Computed values

Compound & Symmetry & Functional & Atomic volume [Å³ per atom] \\
\hline
Mo3GeSi5 & P-4m2 & DFT (r2SCAN) & 14 \\